First-principles data

formula & system & functional & remark & surface reaction energy ΔE, each adsorbate in its own cell [eV] \\
\hline
dissociation of adsorbed CH$_3$OH into adsorbed CH$_2$OH and H on CO-precovered Rh(111) (6.0 CO per nm²) & surface cell area 1.01 nm² & r2SCAN+rVV10//rev-vdW-DF2 & not checked against measurements; the slab's lower magnetic state isn't used & -0.02 \\